r²SCAN+D3(BJ)-ATM predicts that BaCu2GaSe4 [I-42m] has an electronic density of states near the Fermi level (within about 0.4 eV) of 0.378 states/eV per atom.